First-principles data

Within DFT-r2SCAN, LaY2Al (Amm2) is found to have a mean atomic volume of 28.5 Å3/atom. TcPoF6 (C2/m) was studied in r²SCAN+rVV10, where its mean atomic volume equals 15.5 Å3/atom. Within DFT-r2SCAN, Fe<sub>3</sub>Pd<sub>8</sub> (C2/m) is found to have a mean atomic volume of 14.3 Å3/atom. Y13Al2 (P-1) was studied in DFT-r2SCAN, where its mean atomic volume equals 30.9 Å3/atom. Within DFT-r2SCAN, Y2Pd3AuSn4 (P-4m2) is found to have a mean atomic volume of 21.9 Å3/atom. Rb2AgLuCl6 (Fm-3m) was studied in r²SCAN+rVV10, where its mean atomic volume equals 28.5 Å3/atom. Cs<sub>2</sub>SrPbF<sub>6</sub> (Fm-3m) was studied in DFT-r2SCAN, where its mean atomic volume equals 22.1 Å3/atom. Eu<sub>2</sub>Co<sub>2</sub>GeC (Immm) was studied in DFT-r2SCAN, where its mean atomic volume equals 18.3 Å3/atom. Within DFT-r2SCAN, YSc<sub>2</sub>ZrSb<sub>2</sub> (I4mm) is found to have a mean atomic volume of 24.1 Å3/atom. Sc<sub>4</sub>CoIn (Immm) was studied in DFT-r2SCAN, where its mean atomic volume equals 21.3 Å3/atom. Within DFT-r2SCAN, CaLa<sub>5</sub>Y<sub>4</sub> (P4/mmm) is found to have a mean atomic volume of 37.1 Å3/atom. Within r²SCAN+U+rVV10, KHgMn<sub>2</sub>Cl<sub>8</sub> (P-1) is found to have a mean atomic volume of 25.8 Å3/atom.